Computed values

Crystal	Space group	System	Method	Remark	Surface energy [J m⁻²]
C3H3O3N7	P-1	(011) surface	r2SCAN+rVV10	-	0.15
Cd2Si2SbAs3	C2	(40-1) surface	r2SCAN+rVV10	-	0.76
SbTe2	P-3m1	(01-13) surface	r2SCAN+D4	-	0.20
ZrSi2O6	C2/c	(110) surface	DFT-r2SCAN	-	1.46
CdBiSb	P1	(10-2) surface	RPBE	-	0.15
K3Pt4In4	I-43m	(211) surface	DFT-r2SCAN	-	0.63
aluminum niobate	Pbcn	(111) surface	DFT-r2SCAN	-	1.20
AgInS2	Pna21	(100) surface	DFT-r2SCAN	-	0.44
Sr2MnSn2O8	C2/m	(100) surface	r2SCAN+rVV10	-	1.01
Mg2HgCdSe4	I-42m	(102) surface	r2SCAN+rVV10	-	0.51
Tl8ZrTi7W8O40F8	Cm	(010) surface	DFT-r2SCAN	perhaps lowered by a distortion	0.71
Nd3Ir	Pnma	(031) surface	DFT-r2SCAN	-	0.87
Cu2MgO4	I41/a	(213) surface	DFT-r2SCAN	may be polar	1.55
Y16Al15VO48	P-1	(11-1) surface	DFT-r2SCAN	-	1.66
Mg8Tl	I4/mmm	(411) surface	DFT-r2SCAN	-	0.66
Nb14S5	Pnma	(100) surface	DFT-PBEsol	-	1.92